Computed values

Within PBEsol ΔSCF on r2SCAN+rVV10 geometries, a surface Rh atom (bonded to 9 Rh, and to Cl of the adsorbate; level with the adsorbate-free surface's top heavy atom; one of 6 alike) beside reacted InCl3 (split into ClIn (on Rh) and 2 × Cl (on Rh)) on clean Rh(111) surface (coverage 1.01 per nm²) (remark: its lab check passed, but had no case like this; other products may be lower) is found to have a BE(Rh 3d5/2) relative to the Fermi edge with single-line experimental calibration of 306.90 eV and a Rh 3d5/2 chemical shift referenced to the substrate's own Rh 3d5/2 line of -0.31 eV.